## In4P3Sb (space group Pmm2), neutral Sb vacancy, 32-atom cell
HSE06 hybrid DFT results
calculated widest gap near the Fermi level: 0.252 eV
calculated gap between filled and empty levels: 0.205 eV
net spin moment of the cell: 1 μB

## Ca2GaGeAs (space group P21/m), P_Ge center, sublattice concentration 1/6
HSE06 hybrid DFT results
calculated widest gap near the Fermi level: 0.271 eV
calculated gap between filled and empty levels: 0.000 eV

## In2GaP3 (space group Pmn21), O_i^{0} center, 24 atoms per supercell
r2SCAN meta-GGA results
calculated widest gap near the Fermi level: 1.203 eV
calculated gap between filled and empty levels: 1.203 eV

## Be2Sn2PAs3 (space group C2), Pb_Sn center, Pb doping level: 10%
HISS results
calculated widest gap near the Fermi level: 1.548 eV
calculated gap between filled and empty levels: 1.548 eV

## Pb5SnS5Se (space group P3m1), Ag substituting for Sn, 1 in 4
HSE06 hybrid DFT results
calculated widest gap near the Fermi level: 0.448 eV
calculated gap between filled and empty levels: 0.000 eV

## CsRbHOCl (space group Cm), V_Cl^{0} center, 30 atoms per supercell
HSEsol results
calculated widest gap near the Fermi level: 3.256 eV
calculated gap between filled and empty levels: 0.438 eV
net spin moment of the cell: 0.999 μB
largest spin moment on one atom: 0.012 μB

## MgSnO2 (space group Pmm2)
rVV10 results
calculated widest gap near the Fermi level: 1.373 eV
calculated gap between filled and empty levels: 1.373 eV

## ZnSiO3 ilmenite
DD-RSH-CAM results
calculated widest gap near the Fermi level: 7.869 eV
calculated gap between filled and empty levels: 7.869 eV